Computed values

DFT (r2SCAN) run on Na3TbEr2S6 [C2/m, #12] finished: me* (DOS) = 1.4 m₀, Nc at 300 K = 4.1e+19 cm⁻³, gap to the next-higher conduction band = 0.43 eV, hole mass = 0.99 m₀, hole DOS effective mass = 1.9 m₀, valence-band effective DOS at 300 K = 6.7e+19 cm⁻³
r2SCAN+rVV10 run on RbUOCl4 [C2/m] finished: me* (DOS) = 13 m₀, Nc at 300 K = 1.2e+21 cm⁻³, energy distance to the next-lowest conduction band with the same spin orientation = 0.07 eV, hole DOS effective mass = 32 m₀, valence-band effective DOS at 300 K = 4.6e+21 cm⁻³, energy offset ΔE to the next same-spin valence band = 1.24 eV